crystal	symmetry	theory	remark	ω_max(Γ) [cm-1]
tetragonal Si2CGe	P-4m2, tetragonal	r²SCAN	without LO-TO splitting	662